hydroxylated monoclinic HfO2(-111), with 2.3 terminal OH, 2.3 bridging OH and 2.3 H2O per nm², surface O atom (bonded to H and 2 Hf, and to Ti of the adsorbate; 1.0 Å below the adsorbate-free surface's top heavy atom) beside the adsorbed product of the step O-H* + Ti(OiPr)4 → O-Ti(OiPr)3* + iPrOH, coverage 0.76 per nm²
functional: r2SCAN on r2SCAN+rVV10 geometries
remark: the product may have lower forms
Bader charge of O (ground state): -1.31 e
Bader charge of O (with the core hole, counting its charge): -0.87 e

bare hexagonal La2O3(0001) surface, surface O atom (bonded to 4 La; 1.1 Å below the adsorbate-free surface's top heavy atom) beside reacted SiH2I2 (split into H2ISi (on La and O) and I (on La)), coverage 0.83 per nm²
functional: r2SCAN on r2SCAN+rVV10 geometries
remark: other products may be lower; a little less sure, as it converged slowly
Bader charge of O (with the core hole, counting its charge): -0.85 e

bare amorphous Al2O3, surface O atom (bonded to 2 Al, and to Si of the adsorbate; 0.1 Å above the adsorbate-free surface's top heavy atom) beside reacted SiMe3Cl (split into C3H9Si (on O) and Cl (on Al)), coverage 0.90 per nm²
functional: r2SCAN on r2SCAN+rVV10 geometries
remark: one small patch, and a learned potential made the glass; other products may be lower
Bader charge of O (ground state): -1.67 e
Bader charge of O (with the core hole, counting its charge): -0.96 e

α-cristobalite SiO2(101) with 4.9 single silanols per nm², O atom (in CHFeO2; bonded to C and Fe; accepting an H bond from O; one of 2 alike) of the adsorbed product of the step O-Fe(C5H5)* + HCOOH → O-Fe(O2CH)* + CpH (earlier: FeCp2 binds at O-H and loses Cp as CpH), coverage 0.61 per nm²
functional: r2SCAN on r2SCAN+rVV10 geometries
remark: the product may have lower forms; less sure, as electrons probably drifted into a level that the hole pulls down
Bader charge of O (with the core hole, counting its charge): -0.72 e
adsorbate's gain of Bader electrons with the core hole (which overstates the charge transfer): 0.17